Computed values

Compound & Symmetry & System & Theory & Remark & Result \\
\hline
InSbS & #8 & sheet, 1 layer & PBEsol & doubtful & electron affinity 5.06 eV \\
hafnium(IV) nitride (11$\bar{2}$0) & #166 & 5.1 Å film & r²SCAN & - & electron affinity 2.48 eV \\
Hf2AlB6 & P6/mmm & - & mBEEF & doubtful: it includes the strain energy of another functional's geometry & E$_{form}$ -0.63 eV/atom \\
cobalt pyrophosphate (010) & #14 & 14.5 Å film & r²SCAN & not the ground state & largest on-site spin moment 2.670 Bohr magnetons \\